Calculated properties

At the optB88-vdW//rev-vdW-DF2 level, the surface step Al(CH3CH(CH2)CH3)3(a) → Al(CH3CH(CH2)CH3)2(a) + CH3CH(CH2)CH3(a) over the Al-terminated (100) surface of NiAl (remark: the same calculation in rev-vdW-DF2 missed its lab check) shows an ETS − EIS, with the adsorbed reactant as initial state of 0.02 eV and a TS energy vs. gas-phase reactant of -1.91 eV.
According to optB88-vdW//rev-vdW-DF2, the reaction BH* → B* + H* on Pt(111) (remark: the same calculation in rev-vdW-DF2 missed its lab check) has an ETS − EIS, with the adsorbed reactant as initial state of 0.67 eV.
According to optB88-vdW//rev-vdW-DF2, the elementary step Si3H8(ads) → SiH3SiHSiH3(ads) + H(ads) on CsCl-structured RuSi(110) terminated by both Ru and Si, at CO precoverage of 6.2 nm⁻² (supercell area of 0.97 nm²) (remark: the same calculation in rev-vdW-DF2 missed its lab check on clean surfaces' barriers; it may split as it lands; the barrier may be too high, as the path starts above the reactants' lowest state) has an ETS − EIS, with the adsorbed reactant as initial state of 0.82 eV.
According to rev-vdW-DF2, the elementary step Al(N(CH3)2)3F* → Al(N(CH3)2)3* + F* over the Al–Ru-terminated (110) surface of RuAl (remark: this method missed its lab check; a much lower path may exist) has an ETS − EIS, with the adsorbed reactant as initial state of 1.15 eV.
According to r²SCAN+rVV10//rev-vdW-DF2, the reaction CH3NCCH2* → CH3N* + CH2C* on Al-terminated Ni2Al3(10-11) (remark: the same calculation in rev-vdW-DF2 missed its lab check; the barrier may be far too high, as the path may not begin at the reactant's lowest pose) has an ETS − EIS, with the adsorbed reactant as initial state of 1.60 eV and a TS energy vs. gas-phase reactant of -1.80 eV.
At the rev-vdW-DF2 level, the dissociation of adsorbed H2 into 2 adsorbed H on Al/Sc-terminated Al3Sc(111) precovered with I at 6.0 atoms/nm² (supercell area of 1.16 nm²) (remark: this method missed its lab check on clean surfaces' barriers) shows an ETS − EIS, with the adsorbed reactant as initial state of 0.43 eV, a transition-state energy relative to the separately adsorbed products of 0.99 eV and a TS energy vs. gas-phase reactant of 0.38 eV.
At the r²SCAN+rVV10//rev-vdW-DF2 level, SiHBr(ads) → SiH(ads) + Br(ads) on Si-terminated Mo5Si3(110) (remark: the same calculation in rev-vdW-DF2 missed its lab check) shows an ETS − EIS, with the adsorbed reactant as initial state of 0.58 eV.
At the RPBE//rev-vdW-DF2 level, the reaction MoH2Cp2* → MoHCp2* + H* on Mo(110) precovered with 1.7 (Cp) per nm² (1.75 nm² cell) (remark: an adsorbate's ring lies on the surface, and has nearly left its metal) shows an ETS − EIS, with the adsorbed reactant as initial state of 0.29 eV.
According to rev-vdW-DF2, SiHCl3* ⟶ SiCl3* + H* on a 7.6 nm⁻² Si-precovered, Si-terminated IrSi(011) surface (b < a < c) (supercell area of 1.57 nm²) (remark: this method missed its lab check on clean surfaces' barriers) has an ETS − EIS, with the adsorbed reactant as initial state of 0.20 eV, a TS energy vs. gas-phase reactant of -0.25 eV and a difference in gas-referenced transition-state energy between the covered and clean surfaces (covered − clean) of 0.18 eV.
According to rev-vdW-DF2, the dissociation of adsorbed (CH3)3CNH2 into adsorbed CH3C(CH2)(CH3)NH2 and H on Cl-precovered Ru(0001) (5.9 Cl atoms per nm²) (supercell area of 1.02 nm²) (remark: this method missed its lab check on clean surfaces' barriers) has an ETS − EIS, with the adsorbed reactant as initial state of 0.90 eV and a difference in gas-referenced transition-state energy between the covered and clean surfaces (covered − clean) of 0.47 eV.
At the optB88-vdW//rev-vdW-DF2 level, the decomposition of surface-bound SiHCl3 to surface-bound SiCl3 and hydrogen adatom on Cu(111) (remark: the same calculation in rev-vdW-DF2 missed its lab check) shows an ETS − EIS, with the adsorbed reactant as initial state of 0.37 eV and a TS energy vs. gas-phase reactant of -0.12 eV.
According to r²SCAN+rVV10//rev-vdW-DF2, the decomposition of adsorbed Ir(cyclo[CCHCHCHCH])(1,5-cyclooctadiene) to adsorbed Ir(1,5-cyclooctadiene) and adsorbed cyclo[CCHCHCHCH] on the (100) surface of iridium (cod: 1,5-cyclooctadiene) (remark: the same calculation in rev-vdW-DF2 missed its lab check; an adsorbate's ring lies on the surface, and has nearly left its metal; only an estimate, as no saddle converged) has an ETS − EIS, with the adsorbed reactant as initial state of 0.39 eV.
At the r²SCAN+rVV10//rev-vdW-DF2 level, the surface reaction H2O2(ads) → OOH(ads) + H(ads) on Rh(111) precovered with 1.9 ethylcyclopentadienyl groups per nm² (supercell area of 1.57 nm²) (remark: the same calculation in rev-vdW-DF2 missed its lab check on clean surfaces' barriers; the slab's lower magnetic state isn't used; a reactant or product has no intact minimum) shows an ETS − EIS, with the adsorbed reactant as initial state of 0.53 eV.
At the RPBE//rev-vdW-DF2 level, AlCl2I(ads) → AlCl2(ads) + I(ads) on Al-terminated D023-ZrAl3(110) (remark: the saddle is mainly another motion than the bond's breaking) shows an ETS − EIS, with the adsorbed reactant as initial state of 0.00 eV and a TS energy vs. gas-phase reactant of -1.44 eV.
According to optB88-vdW//rev-vdW-DF2, the reaction Pt(CH3)3(Cp)* → Pt(CH2)(CH3)2(Cp)* + H* on Si-terminated PtSi(011) (axes b < a < c) precovered with 5.7 Cl per nm² (supercell area of 1.58 nm²) (remark: the same calculation in rev-vdW-DF2 missed its lab check on clean surfaces' barriers; the surface itself rearranges; the layer rearranges into a higher form than its reference, and a lower one may exist) has an ETS − EIS, with the adsorbed reactant as initial state of 2.66 eV and a TS energy vs. gas-phase reactant of 2.06 eV.
At the r²SCAN+rVV10//rev-vdW-DF2 level, the reaction Si3H8* → SiH3SiHSiH3* + H* on Ni-terminated δ-Ni2Si(100) (axes b < a < c) precovered with 2.9 CH2CHCH2 per nm² (supercell area of 1.05 nm²) (remark: the same calculation in rev-vdW-DF2 missed its lab check on clean surfaces' barriers; the layer rearranges into a higher form than its reference, and a lower one may exist; an adsorbate has partly split; it may split as it lands) shows an ETS − EIS, with the adsorbed reactant as initial state of 0.19 eV.
At the r²SCAN+rVV10//rev-vdW-DF2 level, the reaction SiH2I2* → SiH2I* + I* on Co/Si-terminated CoSi(100) precovered with 0.6 iPr-dad per nm² (1.56 nm² cell, iPr-dad: 1,4-diisopropyl-1,4-diazabutadiene) (remark: the same calculation in rev-vdW-DF2 missed its lab check on clean surfaces' barriers; an adsorbed state may be short-lived; it may split as it lands; the slab's lower magnetic state isn't used) shows an ETS − EIS, with the adsorbed reactant as initial state of 0.12 eV.
At the RPBE//rev-vdW-DF2 level, cyclo[CH2CH2CH2CH2CH]* → cyclo[CH2CH2CH2CHCH]* + H* on Al/Cu-terminated θ-CuAl2(101) shows an ETS − EIS, with the adsorbed reactant as initial state of 1.07 eV.
According to rev-vdW-DF2, the reaction Al(CH3CH(CH2)CH3)(hfac)* → Al(CH3CH(CH2)CH3)* + hfac* on Al/Cu-terminated η2-CuAl(001) (axes b < c < a) (hfac: hexafluoroacetylacetonate) (remark: this method missed its lab check; a lower path, on which other bonds change too, may exist; further bonds break past the saddle) has an ETS − EIS, with the adsorbed reactant as initial state of 1.84 eV.
According to r²SCAN+rVV10//rev-vdW-DF2, the reaction SiHCl3* → SiCl3* + H* on Si-terminated CoSi2(111) precovered with 3.4 (EtCp) per nm² (1.49 nm² cell) (remark: the same calculation in rev-vdW-DF2 missed its lab check on clean surfaces' barriers; the layer has a lower arrangement that the search missed; the barrier may be too high, as the path starts above the reactants' lowest state; the layer rearranges into a higher form than its reference, and a lower one may exist; the barrier may be too low, as DFT didn't follow the whole path) has an ETS − EIS, with the adsorbed reactant as initial state of 2.32 eV and a TS energy vs. gas-phase reactant of 1.88 eV.
According to r²SCAN+rVV10//rev-vdW-DF2, SiH3N(CH3)2* → SiH2N(CH3)2* + H* on Si-terminated C54-TiSi2(111) with preadsorbed CH3CH(CH3)O at 4.4 nm⁻² (supercell area of 1.36 nm²) (remark: the same calculation in rev-vdW-DF2 missed its lab check on clean surfaces' barriers; the surface itself rearranges; the layer rearranges into a lower form than its reference; an adsorbed state may be short-lived; it may split as it lands; the layer has a lower arrangement that the search missed; counts from the reactant's rearranged layer; the top may be too high, as its layer is in a higher form than the reactant's; the search may have missed a lower arrangement of the layer) has an ETS − EIS, with the adsorbed reactant as initial state of 1.67 eV.
At the r²SCAN+rVV10//rev-vdW-DF2 level, the RhCl(CO)2* → Rh(CO)2* + Cl* step on a RhSi(011) surface (MnP type, b < a < c) terminated by Si and precovered with 12.6 Si atoms per nm² (supercell area of 1.58 nm²) (remark: the same calculation in rev-vdW-DF2 missed its lab check on clean surfaces' barriers; the surface itself rearranges; an adsorbed state may be short-lived; it may split as it lands; the saddle has no imaginary mode on a rigid slab; the search may have missed a lower arrangement of the layer; the saddle is mainly another motion than the bond's breaking) shows an ETS − EIS, with the adsorbed reactant as initial state of 0.44 eV.
At the rev-vdW-DF2 level, the surface reaction HN(CH3)2(ads) → N(CH3)2(ads) + H(ads) on ScSi(010) with mixed Sc/Si termination (c < a < b) (remark: this method missed its lab check) shows an ETS − EIS, with the adsorbed reactant as initial state of 0.92 eV and a TS energy vs. gas-phase reactant of -0.26 eV.
According to RPBE//rev-vdW-DF2, the splitting of adsorbed cyclo[CH(SiI)CHCHCHCH] into surface-bound cyclopentadienyl and SiI on the silicon-terminated (210) face of HfSi (lattice constants b < c < a) (remark: the saddle has no imaginary mode on a rigid slab) has an ETS − EIS, with the adsorbed reactant as initial state of 0.62 eV.